Calculated properties

Formula	Space group	Functional	Undoped electrical conductivity over relaxation time along the third principal axis at 300 K [×10¹⁸ per Ω m s]	Undoped electrical conductivity over relaxation time along the third principal axis at 600 K [×10¹⁸ per Ω m s]	Undoped electrical conductivity over relaxation time along the third principal axis at 900 K [×10¹⁸ per Ω m s]
SrCaGaGeN	P21/m	HSE06 + SOC	6.2e-05	0.019	0.15